Simulation summary

Zn substituting for Cd in BeCd3Te4 [P-43m] (1 in 12) was studied in r2SCAN (remark: doubtful), where its ΔE_sub equals 0.0 eV.
Ga replacing Hg (Ga_Hg) (site 2 of 2) in cadmium mercury telluride CdHg3Te4 [No. 115] (1 in 12) was studied in PET-MAD-S 1.6+D3(BJ) (machine-learned potential), where its ΔE_sub equals -0.6 eV.
Bi replacing Mo (Bi_Mo) (next to 6 S) in Mo3NbS7Se [No. 6] (1 in 6) was studied in vdW-DF-cx (remark: doubtful: it includes the strain energy of another functional's geometry), where its ΔE_sub equals 5.3 eV.
Within LDA, Cd replacing Ti (Cd_Ti) in AlCTi2 MAX phase (1 in 16) (remark: doubtful: it includes the strain energy of another functional's geometry) is found to have a ΔE_sub of 3.7 eV.
Sr replacing Nb (Sr_Nb) in AlCNb2 MAX phase (1 in 16) was studied in r2SCAN, where its ΔE_sub equals 3.9 eV.
S replacing O (S_O) (next to 1 Mn and 2 Ti) in titanium manganese oxide TiMnO4 [No. 14] (1 in 24) was studied in AM05 (remark: doubtful: it includes the strain energy of another functional's geometry), where its ΔE_sub equals 4.3 eV.
Within optB88-vdW, Se replacing N (Se_N) in Li8N2Te [No. 109] (1 in 8) (remark: doubtful: it includes the strain energy of another functional's geometry) is found to have a ΔE_sub of 0.2 eV.
Sc replacing Hf (Sc_Hf) in intermetallic HfTaMn2 [No. 123] (1 in 8) was studied in PBEsol, where its ΔE_sub equals 0.6 eV.